{"compound": "VK₂Cl₃F", "space_group": "Immm", "method": "GGA-PBEsol", "remark": "not the ground state", "average volume per atom [Å^3/atom]": 22.6}